Simulation summary

V3Se2 [I4/mmm] (on the lattice of V3S2) was studied in r2SCAN+rVV10 (remark: without LO-TO splitting), where its ω_max(Γ) equals 393 cm⁻¹.